1. BaZnSe₂ in P4₂/m: r2SCAN+rVV10 electron effective mass for density of states calculations 0.33 m_e, effective DOS Nc (T = 300 K) 4.7e+18 cm^-3, energy separation to the next conduction band 0.84 eV, effective mass of holes 0.80 m_e, mdh* 0.79 m_e, effective density of states for holes at T = 300 K 1.7e+19 cm^-3
2. Pd₆AlSe₂ in I4mm: r²SCAN Drude plasma energy ħΩ_p 2.83 eV, root-mean-square Fermi velocity 3.41 ×10⁵ m/s, ρ0λ product 22.2 ×10⁻¹⁶ Ω m², minimum unscreened plasma frequency 1.98 eV, maximum plasma energy ħω_p 3.17 eV, ρ × λ (best axis) 17.4 ×10⁻¹⁶ Ω m²